Calculated properties

crystal & space group & case & method & remark & charge state stable across the entire band gap [e] \\
\hline
diamond cubic Si & Fd-3m & Ga on Si's site next to interstitial F & DFT-HSE06 & shallow levels aren't counted & 0 \\
zinc-blende Si$_{0.5}$Ge$_{0.5}$ & - & point defect B$_{\mathrm{Ge}}$, long-range-ordered alloy & DFT-HSE06 & shallow levels aren't counted & -1 \\
4H-SiC & P63mc & Ga on Si's site next to N on C's site & DFT-HSE06 & shallow levels aren't counted & 0 \\
2H-tungsten diselenide & P6$_{3}$/mmc & Cl$_{\mathrm{Se}}$–N$_{\mathrm{Se}}$ center & DFT-HSE06 & shallow levels aren't counted & 0 \\
α-tin monoxide & P4/nmm & K$_{\mathrm{Sn}}$–K$_{\mathrm{Sn}}$ center & DFT-HSE06 & shallow levels aren't counted & -2 \\
CuAu-I ordered In$_{0.5}$Ga$_{0.5}$As & - & Be$_{\mathrm{Ga}}$–Si$_{\mathrm{Ga}}$ center, long-range-ordered alloy & DFT-HSE06 & Be_Ga–Si_Ga(0) can rearrange into a lower defect; shallow levels aren't counted & 0 \\
monoclinic gallium oxide & - & Cl$_{\mathrm{O}}$–Cl$_{\mathrm{O}}$ center & DFT-HSE06 & shallow levels aren't counted & 2 \\
zinc-blende GaAs & F-43m & Be on Ga's site next to Zn on Ga's site & DFT-HSE06 & shallow levels aren't counted & -2 \\
diamond-cubic germanium & - & As$_{\mathrm{Ge}}$–O$_{\mathrm{i}}$ center & DFT-HSE06 & shallow levels aren't counted & 1 \\
zinc-blende gallium antimonide & - & Ga$_{\mathrm{Sb}}$–Te$_{\mathrm{Sb}}$ center & DFT-HSE06 & shallow levels aren't counted & -1 \\
bixbyite indium oxide & Ia$\bar{3}$ & point defect Ge$_{\mathrm{In}}$ & DFT-HSE06 & shallow levels aren't counted & 1 \\
2H-molybdenum disulfide & P6$_{3}$/mmc & O$_{\mathrm{S}}$–O$_{\mathrm{S}}$ center & DFT-HSE06 & shallow levels aren't counted & 0 \\
IGZO (InGaZnO$_{4}$) & P2/m & Mg$_{\mathrm{Zn}}$–Si$_{\mathrm{Ga}}$ center, long-range-ordered alloy & DFT-HSE06 & shallow levels aren't counted & 1 \\
wurtzite gallium nitride & - & Be$_{\mathrm{Ga}}$–Be$_{\mathrm{i}}$ center & DFT-HSE06 & shallow levels aren't counted & 1 \\
cuprite cuprous oxide & - & Na$_{\mathrm{Cu}}$–V$_{\mathrm{O}}$ center & DFT-HSE06 & shallow levels aren't counted & 0 \\
wurtzite zinc oxide & P6$_{3}$mc & In$_{\mathrm{Zn}}$–Si$_{\mathrm{Zn}}$ center & DFT-HSE06 & shallow levels aren't counted & 3 \\
2H-tungsten disulfide & - & N$_{\mathrm{S}}$–H$_{\mathrm{i}}$ center & DFT-HSE06 & shallow levels aren't counted & 0 \\
argutite (germanium dioxide) & - & Al$_{\mathrm{Ge}}$–As$_{\mathrm{Ge}}$ center & DFT-HSE06 & shallow levels aren't counted & 0 \\